Calculated properties

We ran r²SCAN with HSE06 band edges on a Ti antisite on the La site in monoclinic lanthanum dititanate (crystallographic site 2a located at 0.35, 0.54, 0.89) (remark: further charges may be stable) and found that its emission width at 300 K (hole capture at charge 0) is 0.66 eV.

When a F vacancy in Na2UF8 (space group I4/mmm) is calculated with r²SCAN with HSE06 band edges, the emission width at 300 K (hole capture at charge 0) is 0.68 eV.

When a P vacancy in ordered CdSn0.5Ge0.5P2 (space group I-4) is calculated with r²SCAN with HSE06 band edges, the emission width at 300 K (electron capture at charge +1) is 0.28 eV.

We ran r²SCAN+rVV10 with HSE06 band edges on O on Sb's site in MgSnSb2 (space group I-42d) and found that its emission width at 300 K (electron capture at charge 0) is 0.31 eV.

We ran r²SCAN with HSE06 band edges on a Pt antisite on the Zn site in ZnPtF6 (space group R-3) (remark: further charges may be stable) and found that its emission width at 300 K (electron capture at charge +1) is 0.49 eV.

We ran r²SCAN with HSE06 band edges on an Y antisite on the Cu site in YCuSe2 (space group P2/m) (remark: further charges may be stable) and found that its emission width at 300 K (hole capture at charge +1) is 0.23 eV.

When substitutional O on the F site in α-calcium pentafluoroaluminate (4e site (0, 0.06, 0.25)) is calculated with r²SCAN with HSE06 band edges, the emission width at 300 K (electron capture at charge 0) is 0.95 eV.

We ran r²SCAN with HSE06 band edges on a Ca antisite on the Te site in CaTe2O5 (space group P2_1/c) (4e site (0.35, 0.14, 0.49)) (remark: further charges may be stable) and found that its emission width at 300 K (electron capture at charge -1) is 0.67 eV.

We ran r²SCAN+rVV10 with HSE06 band edges on O on Bi's site in CaMg2Bi2 (space group P-3m1) and found that its emission width at 300 K (electron capture at charge +1) is 0.27 eV.

When a F vacancy in K2LiGaF6 (space group Fm-3m) is calculated with r²SCAN with HSE06 band edges, the emission width at 300 K (hole capture at charge 0) is 0.92 eV.

When substitutional Gd on the Sn site in cassiterite (tin dioxide) is calculated with r²SCAN with HSE06 band edges (remark: further charges may be stable), the emission width at 300 K (electron capture at charge 0) is 0.63 eV.

We ran r²SCAN+rVV10 with HSE06 band edges on interstitial H in PdSeO3 (palladium selenite) (space group P2_1/m) and found that its emission width at 300 K (electron capture at charge +1) is 0.48 eV.